[HISS] ZnLuGaSe₂STe (No. 1): bulk modulus = 27 GPa
[MACE-MPA-0+D3(BJ) (machine-learned potential)] CN (No. 58), uniaxial strain ε = -1% along [010]: average volume per atom = 6.1 Å³ per atom
[SOGGA11-X] EuMnSbF (Pmmn), at 4.5 GPa: computed minimum direct band gap = 2.776 eV, highest spin moment of any atom = 6.749 μB
[DFT-LDA] ordered Mg₀.₅Zn₀.₅Zr₂ (No. 123): mean density of states in a window of roughly ±0.4 eV centred on E_F = 0.977 states/eV per atom
[PBEsol+SOC] ordered Pb₂PI₀.₅Br₀.₅ (No. 10): E_form = -0.28 eV atom⁻¹
[r2SCAN meta-GGA] FeNiSi₈ (No. 65): mean density of states in a window of roughly ±0.2 eV centred on E_F = 0.200 states/eV per atom, modulus of rigidity (Hill average) = 92.04 GPa, Young's modulus E in the Hill approximation = 228.2 GPa, polycrystalline Poisson's ratio ν (Hill average) = 0.240, longitudinal sound velocity v_l (polycrystalline) = 8.213 km s⁻¹, isotropic aggregate V_S = 4.805 km s⁻¹
[r2SCAN+rVV10] Ga₂Se₂Te (No. 166) (remark: without LO-TO splitting): highest Γ-point phonon frequency = 236 cm^-1
[HSE06 hybrid DFT] CsIrS₂ (No. 166): computed electronic band gap = 2.26 eV
[AM05] KRbSrZn2Se4 (Cm): hole effective mass m_h* harmonically averaged over directions = 0.769 m_0
[HISS] ordered Cd₀.₅Hg₀.₂₅Zn₀.₂₅Te (No. 156), shear strain of +4.5% between the [0001] and [112̄0] directions: computed minimum direct band gap = 1.309 eV, strain-induced change in total energy = 3.171 meV/atom, shear stress σ_s = 0.680 GPa
[MGGAC] Be₂SnZn₂Se₅ (No. 44): hole effective mass m_h* harmonically averaged over directions = 0.693 m_0
[r2SCAN+D3(BJ)] HgB₂C₈N₈ (No. 164), +3% biaxial strain in (0001), no Poisson relaxation: strain-induced change in total energy = 4.072 meV/atom, mean in-plane normal stress in the tension-positive convention = 1.278 GPa
[r2SCAN meta-GGA] BaCdBO₃F (No. 174): E_form = -2.68 eV atom⁻¹
[HSE06 hybrid DFT] TaWGe₂Si₂ (No. 12): mean density of states in a window of roughly ±0.2 eV centred on E_F = 0.207 states/eV per atom
[DFT (PBEsol)] Cs₂TiSe₃ (No. 63): E_form = -1.29 eV atom⁻¹
[HISS] Ba2OsBiO6 (R-3), at 6 GPa (remark: not the ground state): lowest ω_opt(Γ) (< 0 if imaginary) = 38.69 cm^-1